Simulation summary

Crystal  Symmetry  System  Method  Remark  Result  experiment
NbPtTe4  P2/m, #10  -  PBE+D3(BJ)  -  cell volume per atom 25.7 Å3/atom  -
ThOs2  Fd-3m  -  PBEsol  -  cell length a 7.637 angstrom; volumetric mass density 18.26 g/cm3; average distance from each atom to its closest neighbor 2.856 angstrom  a = 7.705 Å (MgCu2 type)
rock-salt carborundum  Fm-3m, #225  -  PET-MAD-S 1.6 (machine-learned potential)  doubtful: it includes the strain energy of another functional's geometry  ΔE relative to R3m -72.15 meV atom⁻¹  -
GaBAs2  P-4m2, #115  -  HSE06  -  computed smallest direct gap 1.360 eV  -
trimagnesium diphosphide  P-3m1, #164  -  PET-OMAD-S (machine-learned potential)  -  formation energy -0.64 eV atom⁻¹  Mg3P2 (cubic, Ia-3): formation enthalpy -466 kJ/mol
Zr2AsO  R-3m, #166  at a pressure of 7.5 GPa  WC  -  mean density of states in a window of roughly ±0.2 eV centred on EF 0.531 states/eV per atom; average electron speed at the Fermi level 4.640 10⁵ m/s  -
TaZr2MoB8  Pmmm, #47  -  AM05  doubtful: it includes the strain energy of another functional's geometry  formation energy -0.87 eV atom⁻¹  -
MoAsF  R3m, #160  uniaxial [1-100] strain of +2.25%, laterally clamped  r2SCAN  doubtful  effective mass of electrons 0.97 m0  -
Ca2Mg2OF6  Pmmn, #59  under biaxial strain of -2% in the (001) plane  HSE06@PBE  -  computed smallest direct gap 6.607 eV  -
RuNbO4  Cmmm, #65  (100) in-plane biaxial strain of +2.4%, no out-of-plane cell relaxation  LAK  -  computed band gap 0.00 eV  -
Sr2ZrTiO6  I4/m, #87  -  PBE+U  -  computed band gap 2.98 eV  -
ordered In0.8Al0.2As  Cm, #8  -3% uniaxial strain parallel to [010]  PBEsol  -  ΔE vs. the undeformed cell 6.215 meV atom⁻¹; longitudinal stress in uniaxial tension (+) or compression (−) -2.466 GPa  -
TiWSi4  Amm2, #38  under biaxial strain of -2.4% in the (001) plane  PBE  -  mean density of states in a window of roughly ±0.2 eV centred on EF 0.610 states/eV per atom; half-trace of the in-plane stress tensor (compression negative) -5.690 GPa  -
Mn2Fe3Ni7  Fmmm, #69  under biaxial strain of +1% in the (001) plane  MACE-MPA-0 (machine-learned potential)  -  ΔE vs. the undeformed cell 2.728 meV atom⁻¹; half-trace of the in-plane stress tensor (compression negative) 3.784 GPa  -
K2CuAs  Cmcm, #63  at a pressure of 1.5 GPa  optB88-vdW  -  computed smallest direct gap 1.293 eV  -
GeSi2C3  P3m1, #156  -  rev-vdW-DF2  -  cell length a 2.777 angstrom; lattice parameter c 10.47 angstrom; volumetric mass density 3.914 g/cm3; average distance from each atom to its closest neighbor 1.833 angstrom  -